formula, functional, remark, "substitution energy (Sc taken from solid Sc, Pt returned to solid Pt) [eV]", "segregation energy (from the like site 4.6 Å deep, negative if this site is favored) [eV]"
"one Sc atom in Pt(111) (substitutional site, top surface layer)", rev-vdW-DF2, this method missed its lab check on pure metals, -3.94, 0.34